{"formula": "(2×1) Si(100) with Cl on every dimer atom, one each", "case": "etch step (*Si)2(*SiCl)SiCl + Cl(g) → (*Si)(*SiCl)SiCl2 + *Si• (Cl• breaking the Si-Si back bond; biaxially strained by +2%), in-plane supercell area: 1.23 nm2", "xc": "HSE06-D3(BJ)//r²SCAN+rVV10 with a ωB97M-V cluster correction", "remark": "r2SCAN+rVV10 missed its lab check on barriers; a barrierless path may exist; semilocal DFT tends to lower or remove radicals' barriers; the saddle may be that of another motion; without the halogen atom's spin-orbit coupling", "energy of the transition state relative to the isolated reactants [eV]": -0.07}
{"formula": "amorphous GeSe", "case": "reaction Ge-Ge + NH3 → Ge-NH2 + H-Ge of one molecule with one Ge-Ge bond, lowest found in a search over such bonds", "xc": "PBE0-D3(BJ) on r²SCAN+rVV10 geometries", "remark": "barely checked against measurements; a learned potential made the glass; probably about 0.2 eV too low, to judge by coupled cluster on molecules", "E(TS) − E(free molecule) − E(empty glass) [eV]": 1.05}
{"formula": "Si4O5N2 in the amorphous state", "case": "reaction Si-N + HBr → Si-Br + H-N of one molecule with one Si-N bond, for one 1.62 Å Si–N bond chosen for its low-energy transition state, attacked Si coordinated by 4 N, leaving N by 2 Si, Si–N–Si angle 142°", "xc": "r²SCAN on r²SCAN+rVV10 geometries", "remark": "barely checked against measurements; a learned potential made the glass; probably about 0.2 eV too low, to judge by coupled cluster on molecules; the highest of 2 saddles; the attacked bond doesn't fully break", "E(TS) − E(free molecule) − E(empty glass) [eV]": 0.14, "transition-state energy above the molecule's lowest state beside the bond [eV]": 0.22}
{"formula": "As2Se3 in the amorphous state", "case": "reaction As-As + HF → As-F + H-As of one molecule with one As-As bond, typical homopolar bond of 2.52 Å, target As with 2 Se and 1 As neighbours, departing As with 2 Se and 1 As making 93° and 106° with the bond", "xc": "rev-vdW-DF2 on r²SCAN+rVV10 geometries", "remark": "barely checked against measurements; a learned potential made the glass; probably about 0.2 eV too low, to judge by coupled cluster on molecules; the highest of 3 saddles; a higher saddle may lie on the way", "E(TS) − E(free molecule) − E(empty glass) [eV]": 1.21, "transition-state energy above the molecule's lowest state beside the bond [eV]": 1.25}
{"formula": "P-doped amorphous SiO2 (PSG) with eight Si atoms for every P atom (simulation cell Si32P4O74)", "case": "reaction Si-O + CH3OH → Si-OCH3 + H-O of one molecule with one Si-O bond, averaged over 3 representative bonds", "xc": "PBE0-D3(BJ) on r²SCAN+rVV10 geometries", "remark": "barely checked against measurements; the glass is a bond-switching model; probably about 0.2 eV too low, to judge by coupled cluster on molecules", "E(TS) − E(free molecule) − E(empty glass) [eV]": 1.80, "transition-state energy above the molecule's lowest state beside the bond [eV]": 2.18}
{"formula": "compacted amorphous SiO2", "case": "reaction Si-O + HCl → Si-Cl + H-O of one molecule with one Si-O bond, attack on Si bonded to 4 O, cleaving one typical 1.62 Å bond to O that bridges 2 Si at 139°", "xc": "r²SCAN on r²SCAN+rVV10 geometries", "remark": "barely checked against measurements; the glass is a bond-switching model; probably about 0.2 eV too low, to judge by coupled cluster on molecules; the attacked bond doesn't fully break", "E(TS) − E(free molecule) − E(empty glass) [eV]": 2.52, "transition-state energy above the molecule's lowest state beside the bond [eV]": 1.47}
{"formula": "hydroxylated α-Al2O3(0001) with 15.3 bridging OH/nm²", "case": "reaction O-H* + Mn(EtCp)2 → O-Mn(EtCp)* + EtCpH (first ligand exchange), 1.37 nm² simulation cell", "xc": "HSE06-D3(BJ)//r²SCAN+rVV10", "remark": "r2SCAN+rVV10 missed its lab check on barriers; crowded by its periodic images; the gas's spin state is unsure", "apparent activation energy (TS relative to the separated reactants) [eV]": -0.83}
{"formula": "hydrogenated amorphous silicon, with 10% H (modelled as H12Si108)", "case": "reaction Si-Si + H2S → Si-SH + H-Si of one molecule with one Si-Si bond, at one 2.35 Å bond picked for a low transition state, with the attacked Si bonded to 4 Si, and the leaving Si to 4 Si at angles of 99°, 104° and 119° to the bond", "xc": "r²SCAN on r²SCAN+rVV10 geometries", "remark": "barely checked against measurements; a learned potential made the glass; some cells of the glass have a lower form; probably about 0.2 eV too low, to judge by coupled cluster on molecules; the highest of 2 saddles", "E(TS) − E(free molecule) − E(empty glass) [eV]": 0.79}
{"formula": "borophosphosilicate glass with three B and two P to 14 Si (modelled as Si28B6P4O75)", "case": "reaction Si-O + H2S → Si-SH + H-O of one molecule with one Si-O bond, at one 1.62 Å bond picked as typical, with the attacked Si bonded to 4 O, and the leaving O to 2 Si at an angle of 143° to the bond", "xc": "r²SCAN on r²SCAN+rVV10 geometries", "remark": "barely checked against measurements; the glass is a bond-switching model; probably about 0.2 eV too low, to judge by coupled cluster on molecules", "E(TS) − E(free molecule) − E(empty glass) [eV]": 2.44, "transition-state energy above the molecule's lowest state beside the bond [eV]": 1.72}
{"formula": "organosilicate glass (SiCOH) with CH2 as a quarter of its bridges (modelled as Si32C16O48H32)", "case": "reaction Si-O + CH3OH → Si-OCH3 + H-O of one molecule with one Si-O bond, at one 1.64 Å bond picked for a low product, with the attacked Si bonded to 3 O and 1 C, and the leaving O to 2 Si at an angle of 135° to the bond", "xc": "r²SCAN+rVV10", "remark": "barely checked against measurements; the glass is a bond-switching model; probably about 0.2 eV too low, to judge by coupled cluster on molecules", "E(TS) − E(free molecule) − E(empty glass) [eV]": 1.14, "transition-state energy above the molecule's lowest state beside the bond [eV]": 1.62}
{"formula": "silicon-rich a-SiN:H ([H] = 13 at.%, cell composition Si52N56H16)", "case": "reaction Si-Si + H2 → Si-H + H-Si of one molecule with one Si-Si bond, at one 2.37 Å bond picked as typical, with the attacked Si bonded to 2 N and 2 Si, and the leaving Si to 1 H, 2 N and 1 Si at angles of 100°, 114° and 119° to the bond", "xc": "r²SCAN on r²SCAN+rVV10 geometries", "remark": "barely checked against measurements; the glass is a bond-switching model; other bonds change too; probably about 0.2 eV too low, to judge by coupled cluster on molecules; the highest of 2 saddles; a higher saddle may lie on the way", "E(TS) − E(free molecule) − E(empty glass) [eV]": 2.83, "transition-state energy above the molecule's lowest state beside the bond [eV]": 2.84}
{"formula": "amorphous TiO2", "case": "reaction Ti-O + CH3OH → Ti-OCH3 + H-O of one molecule with one Ti-O bond, at one 1.97 Å bond picked as typical, with the attacked Ti bonded to 6 O, and the leaving O to 3 Ti at angles of 102° and 145° to the bond", "xc": "r²SCAN+rVV10", "remark": "barely checked against measurements; a learned potential made the glass; other bonds change too; probably about 0.2 eV too low, to judge by coupled cluster on molecules; the search is unsure in glasses with a metal; the attacked bond doesn't fully break", "E(TS) − E(free molecule) − E(empty glass) [eV]": 3.31}